SiO2(101) (α-cristobalite, 4.9 single silanols/nm²), band of the bend of OH bonded to Si (mixed with the Si-O stretch of OH bonded to Si; motion of the slab's own bonds; the 2nd highest in wavenumber of 3 such; one mode per cell) at the reacting site before the step Hf-O-H* + TiCl4 → Hf-O-TiCl3* + HCl (earlier: HfCl4 binds at O-H and loses Cl as HCl, then H2O replaces the grafted group's Cl with OH, releasing HCl (three times)), 1.6 nm² cell by GGA-PBEsol (remark: not checked against measurements; rough, from few k-points) -> infrared intensity (per cell, summed over both in-plane directions) 87 km/mol
(0001)-oriented β-Si3N4 with 6.0 NH2 and 6.0 NH surface species per nm², band of the bend of NH bonded to two Si (the higher in wavenumber of 2 such; one mode per cell) at the reacting site before the step N-H* + Ru(EtCp)(dmpd) → N-Ru(EtCp)* + Hdmpd (dmpd = 2,4-dimethylpentadienyl), 1.5 nm² cell by rev-vdW-DF2 (remark: not checked against measurements) -> infrared intensity (per cell, field normal to the surface) 8.4 km/mol
Si(100)-(2×1), with one OH and one H on each dimer, and every OH on the same side of the row, band of the C-C stretch of CH3 bonded to C (mixed with the rock of CH3 bonded to C; the higher in wavenumber of 2 such; 2 modes per cell) at the reacting site after the step O-H* + Hf(NEtMe)4 → O-Hf(NEtMe)3* + HNEtMe, 1.2 nm² cell by GGA-PBEsol (remark: not checked against measurements; the product may have lower forms) -> infrared intensity (per cell, field normal to the surface) 0.1 km/mol
bare Mo(110), band of the up-and-down vibration of H bonded to three Mo (mixed with the in-plane vibration of H bonded to three Mo; one mode per cell) at the reacting site before the step SiH3* → SiH2* + H* (earlier: SiH4 dissociates at its bond to H), 1.1 nm² cell by rev-vdW-DF2 (remark: not checked against measurements) -> infrared intensity (per cell, field normal to the surface) 0.1 km/mol
bare Ir(111), band of the antisymmetric Si-C stretch of CH3 bonded to Si (mixed with the rock of CH3 bonded to Si; one mode per cell) at the reacting site after the step SiMe3* → SiMe2* + Me* (earlier: SiMe3(NMe2) dissociates at its bond to NMe2), 1.0 nm² cell by rev-vdW-DF2 (remark: not checked against measurements; the product may have lower forms) -> infrared intensity (per cell, field normal to the surface) 0.4 km/mol
amorphous InGaZnO4 surface model (OH coverage = 6.9 nm⁻²), band of the bend of OH bonded to Ga and In (the lower in wavenumber of 2 such; one mode per cell) at the reacting site before the step O-H* + Si(OEt)4 → O-Si(OEt)3* + EtOH, 1.2 nm² cell by r2SCAN+rVV10 (remark: not checked against measurements; one small patch, and a learned potential made the glass; less sure, as it couples to atoms that were held) -> infrared intensity (per cell, field normal to the surface) 14 km/mol
bare Ge(001) slab with the (2×1) reconstruction, band of the rock of CH3 bonded to Si (mixed with the wag of SiH2 bonded to C and Ge; 2 modes per cell) at the reacting site after the step SiH3CH3(g) → SiH2CH3* + H* (at the two atoms of one dimer (bare Ge and bare Ge)), 2.6 nm² cell by rev-vdW-DF2 (remark: not checked against measurements; the product may have lower forms) -> infrared intensity (per cell, field normal to the surface) 92 km/mol
OH-covered monoclinic HfO2(-111) (2.3 terminal OH nm⁻², 2.3 bridging OH nm⁻²), band of the bend of OH bonded to two Hf (mixed with the antisymmetric Hf-O stretch of O bonded to three Hf; the 3rd highest in wavenumber of 4 such; one mode per cell) at the reacting site after the step O-HfCl3* + H2O → O-HfCl2(OH)* + HCl (earlier: HfCl4 binds at O-H and loses Cl as HCl), 1.3 nm² cell by rev-vdW-DF2 (remark: not checked against measurements; the product may have lower forms) -> infrared intensity (per cell, field normal to the surface) 0.8 km/mol
bare TiN(100), band of the Ti-O stretch of O bonded to Mo and Ti (mixed with the Mo-O stretch of O bonded to Mo and Ti; the higher in wavenumber of 2 such; one mode per cell) at the reacting site after the step MoO2Cl2 → MoO2Cl* + Cl*, 1.2 nm² cell by rev-vdW-DF2 (remark: not checked against measurements; the product may have lower forms) -> infrared intensity (per cell, field normal to the surface) 6.7 km/mol
AlN(10-10) with OH and H coadsorbed one per site on all first-layer Al and N atoms respectively, band of the bend of NH bonded to three Al (the higher in wavenumber of 2 such; one mode per cell) at the reacting site before the step O-H* + HfCl4 → O-HfCl3* + HCl, 0.9 nm² cell by GGA-PBEsol (remark: not checked against measurements) -> infrared intensity (per cell, field normal to the surface) 0.0 km/mol
hydroxylated α-Al2O3(0001), with 15.3 bridging OH per nm², band of the Hf-O stretch of O bonded to two Al and Hf (mixed with the Al-O stretch of O bonded to two Al and Hf; one mode per cell) at the reacting site after the step O-H* + HfBr4 → O-HfBr3* + HBr, 1.4 nm² cell by GGA-PBEsol (remark: not checked against measurements; the product may have lower forms; rough, from few k-points) -> infrared intensity (per cell, summed over both in-plane directions) 380 km/mol
Ru(0001), with a quarter layer of O in hcp hollows (2×2), band of the symmetric In-C stretch of CH3 bonded to In (one mode per cell) at the reacting site after the step InMe3 → InMe2* + Me*, 1.0 nm² cell by r2SCAN+rVV10 (remark: not checked against measurements; the product may have lower forms) -> infrared intensity (per cell, field normal to the surface) 5.5 km/mol
bare Al(111), band of the symmetric C-H stretch of CH3 bonded to Al (one mode per cell) at the reacting site after the step SiMe3* → SiMe2* + Me* (earlier: SiMe3(NMe2) dissociates at its bond to NMe2), 1.1 nm² cell by r2SCAN+rVV10 (remark: not checked against measurements; the product may have lower forms) -> infrared intensity (per cell, field normal to the surface) 4.4 km/mol
fully OH-covered Si-face 4H-SiC(0001) surface (one OH on each surface Si), band of the Si-O stretch of OH bonded to Si (the lower in wavenumber of 2 such; 8 modes per cell) at the reacting site before the step O-H* + MoO2Cl2 → O-MoO2Cl* + HCl, 1.0 nm² cell by GGA-PBEsol (remark: not checked against measurements; an idealized termination) -> infrared intensity (per cell, field normal to the surface) 0.9 km/mol
hydroxylated monoclinic ZrO2(001), with 7.5 bridging OH per nm², band of the O-H stretch of hydrogen-bonded OH bonded to two Zr (the higher in wavenumber of 2 such; 2 modes per cell) at the reacting site after the step O-H* + SiMe3(NMe2) → O-SiMe3* + HNMe2, 1.1 nm² cell by rev-vdW-DF2 (remark: not checked against measurements; the product may have lower forms) -> infrared intensity (per cell, field normal to the surface) 1.4 km/mol
hydroxylated hexagonal La2O3(0001), with 10.0 OH per nm², band of the antisymmetric La-O stretch of O bonded to Hf and three La (mixed with the Hf-O stretch of OH bonded to Hf and two La; skeletal bend at La bonded to eight O; one mode per cell) at the reacting site after the step O-H* + HfCl4 → O-HfCl3* + HCl, 1.2 nm² cell by GGA-PBEsol (remark: not checked against measurements; one of several forms of this termination; the product may have lower forms; rough, from few k-points) -> infrared intensity (per cell, summed over both in-plane directions) 53 km/mol
Si0.5Ge0.5(100) dimer row with OH on Si and H on Ge in every dimer, alternating side to side, band of the Si-O stretch of O bonded to Hf and Si (mixed with the symmetric N-C stretch of CH3 bonded to N; Hf-O stretch of O bonded to Hf and Si; one mode per cell) at the reacting site after the step O-H* + Hf(NMe2)4 → O-Hf(NMe2)3* + HNMe2, 1.2 nm² cell by rev-vdW-DF2 (remark: not checked against measurements; one random arrangement of the alloy; the product may have lower forms) -> infrared intensity (per cell, field normal to the surface) 100 km/mol
pristine Pt(111) slab, band of the Pt-O stretch of O bonded to Mo and Pt (mixed with the skeletal bend at Mo bonded to Cl, two O and three Pt; one mode per cell) at the reacting site after the step MoO2Cl2 → MoO2Cl* + Cl*, 1.1 nm² cell by r2SCAN+rVV10 (remark: not checked against measurements; the product may have lower forms) -> infrared intensity (per cell, field normal to the surface) 8.1 km/mol
pristine Co(0001) slab, band of the Co-S stretch of S bonded to C and three Co (mixed with the skeletal bend at S bonded to C and three Co; skeletal bend at Co bonded to 9 Co and S; the higher in wavenumber of 2 such; one mode per cell) at the reacting site after the step EtSH → SEt* + H* (EtSH dissociates at a bond to H), 0.8 nm² cell by GGA-PBEsol (remark: not checked against measurements; the product may have lower forms) -> infrared intensity (per cell, field normal to the surface) 0.0 km/mol
bare (010)-oriented β-Ga2O3 surface, band of the symmetric Si-C stretch of CH3 bonded to Si (one mode per cell) at the reacting site after the step SiMe3(NMe2) → SiMe3* + NMe2*, 1.4 nm² cell by GGA-PBEsol (remark: not checked against measurements; the product may have lower forms) -> infrared intensity (per cell, field normal to the surface) 1.2 km/mol